{"formula": "amorphous germanium-silicon-tellurium (32 at.% Ge, 16 at.% Si and 52 at.% Te)", "xc": "r²SCAN", "remark": "a learned potential made the glass", "static k value": 22.8}
{"formula": "amorphous As6Ge5Se89", "xc": "r2SCAN+rVV10", "remark": "a learned potential made the glass", "mass density [g/cm³]": 4.219, "Young's modulus (Y) [GPa]": 10.7, "average coordination number": 2.16, "average bond distance [Å]": 2.374, "E_form [eV atom⁻¹]": 0.0293}
{"formula": "amorphous germanium-arsenic-tellurium-selenium (8 at.% Ge, 27 at.% As, 53.3 at.% Te and 11.7 at.% Se)", "xc": "a learned potential", "mass density [g/cm³]": 5.161, "total atomic number density [atoms/nm³]": 30.09, "average coordination number": 2.534}
{"formula": "amorphous Si:H (27 at.% H, mass density 2.090 g cm⁻³)", "xc": "r2SCAN with HSE06's shift", "remark": "a learned potential made the glass; this method failed a lab check: refractive index", "index of refraction at 633 nm": 3.793}
{"formula": "amorphous Sn37Zn33Ga30 oxide", "xc": "r²SCAN", "remark": "a learned potential made the glass", "static k value": 14.0}
{"formula": "amorphous Al14.9Si13.3B12.1O45.4N14.3", "xc": "r2SCAN+rVV10", "remark": "a learned potential made the glass", "mass density [g/cm³]": 2.604, "Young's modulus (Y) [GPa]": 114, "average cation CN": 3.83, "average bond distance [Å]": 1.665, "E_form [eV atom⁻¹]": -2.42}
{"formula": "amorphous Si19Sb12Se54Te15", "xc": "r2SCAN+rVV10", "remark": "a learned potential made the glass", "mass density [g/cm³]": 4.194, "Young's modulus (Y) [GPa]": 13.3, "average coordination number": 2.54, "average bond distance [Å]": 2.453, "E_form [eV atom⁻¹]": -0.255}
{"formula": "amorphous Sn21.8Si8.1W2.6O67.5", "xc": "r2SCAN with HSE06's shift", "remark": "a learned potential made the glass", "calculated E_g (Tauc) [eV]": 3.20, "index of refraction at 633 nm": 1.927}
{"formula": "amorphous indium-tellurium (11 at.% In and 89 at.% Te)", "xc": "r2SCAN with HSE06's shift", "remark": "a learned potential made the glass", "index of refraction at 1550 nm": 4.635}
{"formula": "amorphous As28Sb5Te37Se30", "xc": "r2SCAN with HSE06's shift", "remark": "a learned potential made the glass; this method failed a lab check: Tauc gap, between like materials", "calculated E_g (Tauc) [eV]": 0.917}
{"formula": "amorphous Si26.6Al5.5Na4.4O63.6", "xc": "r²SCAN", "remark": "a learned potential made the glass", "static k value": 4.66}
{"formula": "amorphous Si14.1Mg9.8Y9.4La5.9O60.9", "xc": "HSE", "remark": "a learned potential made the glass", "calculated band gap including tail states [eV]": 5.52}
{"formula": "amorphous Sb23Ge14Se63", "xc": "r2SCAN+rVV10", "remark": "a learned potential made the glass", "mass density [g/cm³]": 4.744, "Young's modulus (Y) [GPa]": 16.9, "average coordination number": 2.55, "average bond distance [Å]": 2.519, "E_form [eV atom⁻¹]": -0.203}
{"formula": "amorphous germanium-arsenic-tellurium-selenium (18 at.% Ge, 41 at.% As, 27.5 at.% Te and 13.5 at.% Se)", "xc": "r2SCAN+D3", "remark": "a learned potential made the glass", "E_form [eV atom⁻¹]": 0.0456}
{"formula": "amorphous Zr18.4Ta9.5Si3.8O68.3", "xc": "r²SCAN", "remark": "a learned potential made the glass", "static k value": 19.1}
{"formula": "amorphous Si50Al32Zr18 oxide", "xc": "r2SCAN+rVV10", "remark": "a learned potential made the glass", "mass density [g/cm³]": 3.098, "Young's modulus (Y) [GPa]": 97.1, "average cation CN": 4.48, "average bond distance [Å]": 1.796, "E_form [eV atom⁻¹]": -3.13}